Si27C18O45H54 model of porous organosilicate glass (SiCOH) with two methyls for every three silicon atoms, reaction Si-O + H2S → Si-SH + H-O of one molecule with one Si-O bond, breaking one 1.61 Å bond, chosen for its low saddle-point energy, between an attacked Si with 4 O ligands and a leaving O linking 2 Si at an angle of 146° | r2SCAN+rVV10 (remark: this method missed its lab check on reaction energies; the glass is a bond-switching model) | ΔG of reaction at 25 °C, 1 bar per gas: 1.24 eV | ΔG of reaction at 400 °C, 1 bar per gas: 1.82 eV | ΔG of reaction at 900 °C, 1 bar per gas: 2.54 eV